Calculated properties

| crystal | symmetry | system | method | Ir isomer shift relative to Ir metal [mm/s] |
|---|---|---|---|---|
| IrIn6Sb2 | P-62m | Mössbauer signal from 193Ir nuclei | r²SCAN+rVV10 | -0.43 |
| RhIr2Ga8 | C2/m | Mössbauer signal from 193Ir nuclei | DFT-r2SCAN | -0.19 |
| Y2ZrIr2In3 | Amm2 | 193Ir Mössbauer spectrum | DFT-r2SCAN | 1.57 |
| Y2IrPt3Ge4 | P-4m2 | Mössbauer signal from 193Ir nuclei | DFT-r2SCAN | -0.72 |
| Ti6IrC4 | Cmcm | Mössbauer signal from 193Ir nuclei | DFT-r2SCAN | 2.60 |
| LaIrIn4Ga | P4/mmm | Mössbauer signal from 193Ir nuclei | DFT-r2SCAN | -0.57 |
| K2IrAgH6 | P-3m1 | Mössbauer signal from 193Ir nuclei | DFT-r2SCAN | 0.09 |
| Hf3Zr3IrSb2 | P-62m | Mössbauer signal from 193Ir nuclei | DFT-r2SCAN | 2.56 |